## low-cristobalite SiO₂(101) (single-silanol coverage: 4.9 nm⁻²), band of the O-H stretch of weakly hydrogen-bonded OH bonded to Si (4 modes per cell), simulation cell of 1.6 nm²
rev-vdW-DF2 results
remark: such values missed their lab check in r2SCAN+rVV10
harmonic vibrational frequency (intensity-weighted average): 3538 cm^-1